DFT results

the reaction CH3CH(CH3)OH* → CH3CH(CH2)OH* + H* on Rh(111) precovered with 1.9 acac per nm², 1.57 nm² cell, acac: acetylacetonate | rev-vdW-DF2 (remark: this method missed its lab check on clean surfaces' barriers) | activation barrier from the adsorbed reactant 0.81 eV
the reaction CH2CCHC* → CH2C* + CHC* on Ir(111) precovered with 3.9 O per nm², 1.03 nm² cell | r2SCAN+rVV10//rev-vdW-DF2 (remark: the same calculation in rev-vdW-DF2 missed its lab check on clean surfaces' barriers) | activation barrier from the adsorbed reactant 1.48 eV | reverse activation barrier from the separately adsorbed products 1.03 eV | energy of the transition state less that on the clean surface, both relative to the gas 0.34 eV